{"formula": "alpha-quartz SiO2", "sg": "P3221", "case": "Au on Si's site, net spin 1 μB at charge 0 and 0 μB at charge -1", "xc": "DD-r2SCAN", "charge-state transition level (0/1−) referenced to the VBM [eV]": 3.56, "charge-state transition level (0/1−) under the CBM [eV]": 7.02}
{"formula": "gaseous RhCp(C2H4)", "case": "name: (cyclopentadienyl)(ethylene)rhodium", "xc": "binary-encounter-Bethe (BEB) theory on Hartree-Fock orbitals with an ωB97M-V threshold", "remark": "not checked against measurements; Hartree-Fock's electronic state may differ from DFT's", "total electron-impact ionization cross section at 50 eV [Å²]": 20.7, "total electron-impact ionization cross section at 70 eV [Å²]": 21.9, "total electron-impact ionization cross section at 100 eV [Å²]": 21.4, "total electron-impact ionization cross section at 200 eV [Å²]": 17.1, "total electron-impact ionization cross section at 500 eV [Å²]": 10.1, "total electron-impact ionization cross section at 1000 eV [Å²]": 6.17}
{"formula": "IGZO (InGaZnO4)", "sg": "P2/m, no. 10", "case": "fluorine substituting for oxygen complexed with fluorine in an interstitial position, Ga and Zn ordered in rows, charge 0, on the O site with 2 Ga at 1.89 to 1.90 Å and 2 Zn at 1.99 to 2.34 Å, atom: F with 1 Ga at 1.90 Å, 2 Zn at 1.95 to 2.16 Å, 1 F at 2.24 Å and 2 O at 2.35 to 2.36 Å, part of the defect", "xc": "r2SCAN ΔSCF", "remark": "such values missed their lab check, which had only other elements", "F 1s core-level binding energy shift relative to substitutional F on the O site in charge state +1 [eV]": -1.32, "initial-state component of the F 1s XPS chemical shift, referenced to fluorine substituting for oxygen in the +1 charge state [eV]": -1.73, "final-state contribution to the F 1s core-level shift relative to F on the O site in charge state +1 [eV]": 0.41}
{"formula": "reaction 12/7 Ni2Si(s) + Ni(EtCp)2(g) → 1/7 Ni31Si12(s) + 19/2 C(s) + 9/2 CH4(g)", "xc": "rev-vdW-DF2", "remark": "this method missed its lab check, putting depositions too far uphill", "electronic energy of reaction [eV]": -5.95, "reaction Gibbs energy at 200 °C with all gaseous species at partial pressures of 1 bar [eV]": -8.02, "reaction Gibbs energy at 300 °C with all gaseous species at partial pressures of 1 bar [eV]": -8.39, "reaction Gibbs energy at 400 °C with all gaseous species at partial pressures of 1 bar [eV]": -8.75}